rhombohedral bismuth ferrite [No. 160], under 12 GPa pressure
functional: r²SCAN
remark: doubtful
total magnetic moment per atom: 0.7 μB per atom
measured: BiFeO3 (perovskite): saturation moment per atom 0.01 μB (in a saturating field, 5 K, weak ferromagnetism of canted antiferromagnet, epitaxial film, SQUID magnetometry)

monoclinic NiSnNb<sub>2</sub>O<sub>8</sub> [No. 12]
functional: PBE+U
total magnetic moment per atom: 0.2 μB per atom